Computed values

With RPBE, we obtain for diffusion of the pair of substitutional Al and a vacancy on Si sites along the (211) twin boundary in C11b WSi2 (remark: not checked against measurements) an energy change on moving the defect from bulk WSi₂ to the boundary (negative if energetically favourable) of -0.86 eV.
With HSE, we obtain for an As(Al) center in wurtzite aluminum nitride in No. 186 (net spin 1 μB at charge +1 and 0 μB at charge 0) (remark: one charge is never the lowest (negative U); such values missed their lab check) an E_rel (q = +1, from the q = 0 geometry) of 1.44 eV and an E_rel (q = 0, from the q = +1 geometry) of 1.42 eV.
With harmonic transition-state theory on optB88-vdW//rev-vdW-DF2, we obtain for N₂H₄* → NH₂NH* + H* on Ir(111) with 2.5 Me-amd per nm² (1.61 nm² cell, Me-amd: N,N'-dimethylacetamidinate) (remark: the same calculation in rev-vdW-DF2 missed its lab check on clean surfaces' barriers) a lg(k_fwd/s⁻¹) at 200 °C of 5.7, a lg(k_fwd/s⁻¹) at 300 °C of 6.8, a lg(k_fwd/s⁻¹) at 400 °C of 7.7 and a log10 kb (s⁻¹ per site, unit coverages) at 300 °C of 5.8.
Calculations on a nearest-neighbor S(As)–Sn(Ga) pair in zinc-blende gallium(III) arsenide (charge 0, atom: As with 3 Ga at 2.42 to 2.44 Å and 1 Sn at 2.68 Å, 2.7 Å from the defect) with r²SCAN yield a ground-state Bader charge of As of -0.70 e and a shift in the QTAIM atomic charge of As from its value in the defect-free crystal of -0.03 e.
Calculations on a nearest-neighbor La(Hf)–W(Hf) pair in HZO in No. 7 (polar orthorhombic phase, Hf and Zr in alternate (001) planes, charge -2, spin 3/2, about C1 symmetry, nucleus: La with 8 O at 2.23 to 3.00 Å, part of the defect, 3.44 Å from the atom with the most spin) with HSE yield a Voronoi atomic spin population ρ of 0.006 electrons, a d-projected spin magnetization within the atom's PAW sphere of 0.002 electrons and an atomic f spin population ρf (PAW sphere) of 0.002 electrons.
With RPBE, we obtain for tetragonal MoSi₂(110)/β-Si₃N₄(0001) coincidence interface with Ru substituting for Mo (one solute atom per 0.53 nm², matched at 3:1 surface cells, rotated by 29.9°, Si3N4 strained by 3.1% and 2.8%) (remark: not checked against measurements; an idealized interface, with no sites tried inside the Si3N4) a ΔE_seg for the lowest-energy segregation site, bulk MoSi₂ substitutional reference (negative = attractive) of -2.18 eV.
With r2SCAN+rVV10//rev-vdW-DF2, we obtain for AlCl3 adsorbed on Al-terminated θ-CuAl2(001) precovered with 2.2 Me-amd per nm² (1.83 nm² cell, Me-amd: N,N'-dimethylacetamidinate) (remark: the same calculation in rev-vdW-DF2 missed its lab check on clean surfaces; the layer has a lower arrangement that the search missed) an adsorption energy E_ads (negative = bound) of -2.28 eV.
Calculations on a nearest-neighbor C(O)–Ta(Zr) pair in monoclinic zirconium oxide in No. 14 (charge 0, spin 1/2, on the O site with 4 Zr at a mean 2.21 Å, about C1 symmetry, nucleus: Zr with 6 O at 2.04 to 2.31 Å and 1 C at 2.25 Å, 2.25 Å from the atom with the most spin) with HSE (remark: hardly checked against measurements for such a metal; this charge is never the stable one; the isotropic part is numerically unsure by about 3 MHz; the isotropic part lacks core polarization) yield a smallest-magnitude principal value of the ⁹¹Zr hyperfine tensor of -20.3 MHz, an A(⁹¹Zr) principal value (middle in magnitude) of -23.1 MHz and a ⁹¹Zr principal hyperfine coupling constant of largest magnitude of -39.9 MHz.
Calculations on an O atom (bonded to 4 Zn; 3.51 Å from the defect) at an O vacancy (charge +2; the missing O was bonded to 4 Zn; nearest metals Zn at 2.1 Å, Zn at 2.4 Å, Zn at 2.5 Å, Zn at 2.5 Å and Zn at 3.0 Å) in a-Ga-Zn-O (cation ratio Ga:Zn = 1:5) with r²SCAN (remark: such values missed their lab check; a learned potential made the glass) yield a ¹⁷O QCC (C_Q) of -1.24 MHz and an EFG asymmetry parameter η of 0.70.
With r2SCAN molecular dynamics, we obtain for one impact of a neutral 15 eV Ar atom on a-SiO₂ surface with 4.1 Si-CH₃ moieties per nm² (incident along the normal, aimed at a point 0.1 Å from the middle of the widest gap between the top atoms, on a line that passes 1.83 Å from O 1.7 Å below the top and 1.53 Å from O 2.5 Å below the top, slab at 0 K, depths below the host's highest atom, negative above it) (remark: one trajectory, not a mean; a learned potential made the glass) a projectile depth at 1.3 fs of -1.81 angstrom, a projectile depth at 8.8 fs of -1.18 angstrom, a projectile depth at 16.3 fs of -0.54 angstrom, a projectile depth at 23.8 fs of 0.08 angstrom, a projectile depth at 32.8 fs of 0.79 angstrom and a projectile depth at 41.8 fs of 1.42 angstrom.
With LAK on r2SCAN geometries, we obtain for an O atom (bonded to 2 In and 2 Ga at 1.85 to 2.26 Å) in amorphous In-Ga oxide (In:Ga = 1:2) (defect-free, quenched sample 8) (remark: such values missed their lab check; a learned potential made the glass) a ¹⁷O QCC (C_Q) of 2.79 MHz.
With harmonic transition-state theory on rev-vdW-DF2, we obtain for the AlH(CH₃)₂* → Al(CH₃)₂* + H* step on Al-terminated RuAl(100) at a CH₃ precoverage of 6.5 nm⁻² (1.07 nm² cell) (remark: this method missed its lab check on clean surfaces' barriers; the barrier may be too high, as the path starts above the reactants' lowest state; the layer rearranges into a higher form than its reference, and a lower one may exist) a lg(k_fwd/s⁻¹) at 200 °C of -1.9, a lg(k_fwd/s⁻¹) at 300 °C of 0.8, a lg(k_fwd/s⁻¹) at 400 °C of 2.7 and a log10 of the reactive sticking coefficient at 300 °C, neglecting site blocking by the layer of -9.0.
Calculations on a nearest-neighbor S(O)–Vac(Zn) pair in zincite (zinc(II) oxide) (charge +1, spin 1/2, about C1 symmetry, nucleus: O with 1 S at 1.63 Å and 2 Zn at 2.09 to 2.14 Å, 1.63 Å from the atom with the most spin) with DD-PBE0 on HSE06 geometries yield a ¹⁷O isotropic hyperfine coupling constant of -9.53 MHz, a ¹⁷O dipolar hyperfine coupling T (A∥ = a_iso + 2T) of -16.4 MHz, an electric quadrupole interaction constant eQV_zz/h of O-17 of -10.5 MHz and a Voronoi atomic spin population ρ of 0.087 electrons.
Calculations on a Ga atom (bonded to 4 O; 3.21 Å from the defect) at interstitial H (charge -1; as H on metal; nearest metals Ga at 1.6 Å, Zn at 1.9 Å, Ga at 3.0 Å, Ga at 3.2 Å and Ga at 3.2 Å) in a-Ga-Zn-O (cation ratio Ga:Zn = 5:1) with r²SCAN (remark: not checked against measurements; a learned potential made the glass; usually not the lowest form at this charge; without the cell's charged background, about 0.2 eV higher per unit of positive charge; with the core hole its sign may differ) yield an initial-state chemical shift of the Ga 1s binding energy from its mean in the defect-free film of 0.08 eV and a Ga 1s binding energy shift in the initial-state approximation, relative to the same atom without the defect of -0.06 eV.
With transition-state theory with Eckart tunneling on ωB97M-V//ωB97X-D3(BJ), we obtain for the gas-phase oxidative addition Ru(Me-amd)2(CO) + HI → RuH(Me-amd)2I(CO) (Me-amd: N,N'-dimethylacetamidinate) (remark: this method missed its lab check on rates; in ωB97M-V at 300 °C it's limited by collisions, so only an upper bound; overstated, as the saddle lies below the reactants; may be far slower at low pressure) a log10 of the per-collision reaction probability at 100 °C in the high-pressure limit of 0.0, a log10 of the per-collision reaction probability at 200 °C in the high-pressure limit of 0.0, a log10 of the per-collision reaction probability at 300 °C in the high-pressure limit of -0.2 and a log10 of the per-collision reaction probability at 400 °C in the high-pressure limit of -0.5.
Calculations on Si on Hf's site next to interstitial H in HfO2 in Pca21 (charge 0, spin 1/2, about C1 symmetry, nucleus: O with 3 Hf at 2.06 to 2.13 Å, 2.78 Å from the atom with the most spin) with HSE (remark: this charge is never the stable one; the electron may be partly the host's own) yield a ¹⁷O isotropic hyperfine coupling constant of -18.8 MHz, a ¹⁷O dipolar hyperfine coupling T (A∥ = a_iso + 2T) of -3.83 MHz, an electric quadrupole interaction constant eQV_zz/h of O-17 of 1.57 MHz, an EFG asymmetry parameter η of 0.78, a Voronoi atomic spin population ρ of 0.033 electrons and a s contribution to the site's PAW-sphere spin magnetisation of 0.002 electrons.
Calculations on a nearest-neighbor Y(Ca)–Vac(Ca) pair in alpha-calcium fluoride (in its lowest form at each charge) with r²SCAN (remark: not checked against measurements) yield a relaxation volume ΔV_rel of the 0 charge state of 4.9 Å³.
Calculations on an In atom (bonded to 5 O; 2.83 Å from the defect) at an O vacancy holding one H (charge -1; as H on metal; the missing O was bonded to 2 In and 2 Zn; nearest metals In at 1.7 Å, In at 2.0 Å, Zn at 2.3 Å, Zn at 2.9 Å and Ga at 3.6 Å) in amorphous In-Ga-Zn oxide (In:Ga:Zn = 5:1:3) with HSE06 on r2SCAN geometries (remark: such values missed their lab check, which had only other elements; a learned potential made the glass; it may ionize in a larger cell; metals trap two of the electrons, and in HSE06 such forms are almost never as stable as charge +1) yield a C_Q(¹¹⁵In) of 264 MHz.
With LAK on r2SCAN geometries, we obtain for an H atom (neighbours Zn at 1.64 Å (which has 3 O), In at 2.15 Å (4 O); nearest O at 2.78 and 2.79 Å) at an O vacancy holding one H (charge 0; as H on metal; the missing O was bonded to 2 In and 2 Zn; nearest metals In at 1.9 Å, Zn at 2.2 Å, In at 2.3 Å, Zn at 2.3 Å and In at 3.3 Å) in amorphous In-Ga-Zn oxide (In:Ga:Zn = 4:2:3) (remark: not checked against measurements; a learned potential made the glass; this form is never the stable one in HSE06) a Fermi contact term of the ¹H hyperfine interaction of 102 MHz, a ¹H A-tensor principal value (smallest by absolute value) of 100 MHz, an intermediate-magnitude principal value of the ¹H hyperfine tensor of 101 MHz and an A_max(¹H) (hyperfine principal value of largest magnitude) of 106 MHz.
Calculations on the band of the up-and-down vibration of H bonded to three Rh (one mode per cell) at the reacting site before the step Et* + H* → C2H6 (earlier: C2H6 dissociates at a bond to H) on bare Rh(111) (1.0 nm² cell) with rev-vdW-DF2 (remark: such values missed their lab check in r2SCAN+rVV10) yield a wave number (harmonic) of 1129 cm-1.
Calculations on Cr on La's site in hexagonal La2O3 in P-3m1 (charge -1, spin 2, about C1 symmetry, nucleus: O with 3 La at 2.27 to 2.34 Å, 3.29 Å from the atom with the most spin) with HSE yield a p-orbital spin population in the atom's PAW sphere of 0.005 electrons.
Calculations on the band of the umbrella of CH3 bonded to C (one mode per cell) at the reacting site after the step N-H* + Ru(EtCp)(dmpd) → N-Ru(EtCp)* + Hdmpd (dmpd = 2,4-dimethylpentadienyl) on β-Si3N4(0001) with 6.0 NH2 and 6.0 NH per nm² (1.5 nm² cell) with r2SCAN+rVV10 (remark: not checked against measurements; the product may have lower forms) yield an infrared band strength per cell for out-of-plane polarisation of 1.9 km/mol.
Calculations on an O atom (bonded to 2 In and 1 Ga; to 3 In and 1 Ga without the defect; 3.43 Å from the defect) at an O vacancy holding two H (charge +2; as one H on metal and a hydroxyl; the missing O was bonded to 2 In, 1 Ga and 1 Zn; nearest metals Zn at 1.8 Å, Ga at 1.9 Å, In at 2.8 Å, In at 2.8 Å and In at 3.2 Å) in a-In–Ga–Zn–O with cation ratio In:Ga:Zn = 3:2:1 with r²SCAN (remark: such values missed their lab check; a learned potential made the glass) yield a ¹⁷O QCC (C_Q) of 2.65 MHz and an EFG asymmetry parameter η of 0.64.
Calculations on a Ptᵢ center in α-aluminium oxide (net spin 0 μB at charge 0 and 1 μB at charge -1, in a metastable form at charge 0) with HISS + one-dimensional multiphonon theory with HSE06 coupling (remark: one charge is never the lowest (negative U); one vibration describes it poorly; from an extrapolated curve; near or past the s-wave limit, so it only shows fast capture; such values missed their lab check badly, and real capture can be far faster) yield a direct nonradiative multiphonon electron capture cross section at T = 300 K, initial charge state 0 of 5.8e-14 cm².